Computed values

At the r2SCAN+rVV10 level, Rb2NpBr4F2 in C2/m shows an energy offset ΔE to the next same-spin valence band of 0.00 eV. According to r2SCAN+rVV10, Sr2Sb in P4/nmm, no. 129 has an energy offset ΔE to the next same-spin valence band of 0.74 eV.